First-principles data

Calculations on a (110)-oriented orthorhombic Ga<sub>2</sub>Al<sub>2</sub>PN<sub>3</sub> surface (Fmm2, orthorhombic) (thickness t = 11.9 Å) with GGA-PBE yield a surface energy of 1.74 J/m².

Calculations on a (11-20)-oriented trigonal LiNbO<sub>3</sub> surface (thickness t = 5.1 Å) with GGA-PBE (remark: doubtful: it includes the strain energy of another functional's geometry) yield a surface energy of 0.78 J/m².

With r²SCAN, we obtain for a (100)-oriented orthorhombic In<sub>2</sub>AlP<sub>2</sub>Sb surface (Imm2, orthorhombic) (thickness t = 10.5 Å) a surface energy of 0.61 J/m².

With DFT-LDA, we obtain for the (10-10) surface of YSc2N3 (P-3m1) (5.6 Å film) a surface energy of 3.36 J/m².

Calculations on a (010)-oriented monoclinic Ba<sub>2</sub>SrSi<sub>6</sub> surface (C2/m, monoclinic) (thickness t = 6.0 Å) with DFT-LDA (remark: doubtful: it includes the strain energy of another functional's geometry) yield a surface energy of 0.86 J/m².

With GGA-PBEsol, we obtain for a (11-20)-oriented rhombohedral MgZnO<sub>2</sub> surface (R3m, rhombohedral) (thickness t = 6.5 Å) a surface energy of 1.23 J/m².

Calculations on a (100)-oriented tetragonal NaFeAs surface (P4/nmm, tetragonal) (thickness t = 3.9 Å) with DFT-LDA (remark: doubtful) yield a surface energy of 1.26 J/m².

Calculations on a (111)-oriented cubic Mg<sub>3</sub>P<sub>2</sub> surface (Pn-3m, cubic) (thickness t = 7.0 Å) with r²SCAN yield a surface energy of 0.49 J/m².

With GGA-PBEsol, we obtain for a (001)-oriented tetragonal LiAlSi surface (P4/nmm, tetragonal) (thickness t = 6.6 Å) a surface energy of 0.41 J/m².

Calculations on a (001)-oriented monoclinic FeTi<sub>2</sub>S<sub>4</sub> surface (C2/m, monoclinic) (thickness t = 10.0 Å) with PET-OMat-S (machine-learned potential) yield a surface energy of 1.50 J/m².

With PET-OMat-S (machine-learned potential), we obtain for a (110)-oriented tetragonal CuScSe<sub>2</sub> surface (I-42d, tetragonal) (thickness t = 8.0 Å) a surface energy of 0.24 J/m².

Calculations on a (100)-oriented orthorhombic Y<sub>2</sub>AlSi<sub>2</sub> surface (Immm, orthorhombic) (thickness t = 6.1 Å) with GGA-PBEsol (remark: doubtful: it includes the strain energy of another functional's geometry) yield a surface energy of 1.64 J/m².

Calculations on a (11-20)-oriented rhombohedral Mg<sub>4</sub>TeSe<sub>3</sub> surface (R3m, rhombohedral) (thickness t = 4.3 Å) with GGA-PBEsol (remark: doubtful: it includes the strain energy of another functional's geometry) yield a surface energy of 0.43 J/m².

Calculations on the (11-20) surface of InAl2BSb4 (R3m) (10.5 Å film) with GGA-PBE (remark: doubtful: it includes the strain energy of another functional's geometry) yield a surface energy of 0.27 J/m².

With SevenNet-l3i5 (machine-learned potential), we obtain for a (11-20)-oriented trigonal PtNi<sub>2</sub>Si<sub>6</sub> surface (P-3m1, trigonal) (thickness t = 7.9 Å) a surface energy of 1.05 J/m².

With r2SCAN+rVV10, we obtain for a (001)-oriented cubic ScB<sub>12</sub> surface (thickness t = 11.1 Å) (remark: doubtful: it includes the strain energy of another functional's geometry) a surface energy of 4.25 J/m².

Calculations on a (110)-oriented tetragonal SrCaPCl surface (P4/mmm, tetragonal) (thickness t = 12.1 Å) with r²SCAN yield a surface energy of 0.33 J/m².

Calculations on a (110)-oriented cubic TiMg surface (Pm-3m, cubic) (thickness t = 9.4 Å) with PW91 (remark: doubtful: it includes the strain energy of another functional's geometry) yield a surface energy of 0.94 J/m².

Calculations on a (010)-oriented orthorhombic TeO<sub>2</sub> surface (P2<sub>1</sub>2<sub>1</sub>2<sub>1</sub>, orthorhombic) (thickness t = 7.4 Å) with GGA-PBEsol yield a surface energy of 0.36 J/m².

With GGA-PBEsol, we obtain for the (100) surface of RuPt (Pmn21) (6.8 Å film) a surface energy of 2.88 J/m².

With PET-OMat-S (machine-learned potential), we obtain for a (110)-oriented tetragonal Fe<sub>2</sub>CoMn surface (P4/mmm, tetragonal) (thickness t = 3.9 Å) a surface energy of 2.39 J/m².

With GGA-PBE, we obtain for a (11-20)-oriented trigonal ZrTaCN surface (P3m1, trigonal) (thickness t = 6.3 Å) a surface energy of 2.85 J/m².

Calculations on a (100)-oriented tetragonal TiNbO<sub>4</sub> surface (I-4m2, tetragonal) (thickness t = 7.8 Å) with WC (remark: doubtful: it includes the strain energy of another functional's geometry) yield a surface energy of 0.65 J/m².

Calculations on the (11-20) surface of NiCuAl (P3m1) (8.0 Å film) with EAM (force field) yield a surface energy of 1.49 J/m².